DFT results

[r2SCAN+rVV10] single Cu adatom on Al(111) with Ru in a quarter of its top layer (remark: the added element's arrangement is assumed): d_min(adatom–Al) at the saddle point of the lowest-energy hopping path = 2.32 angstrom, Δz from the clean surface's topmost atom, at the saddle point of the hop with the lowest activation energy = 1.56 angstrom, adatom spin moment magnitude (Hirshfeld) at the lowest-barrier hopping saddle point = 0.00 Bohr magnetons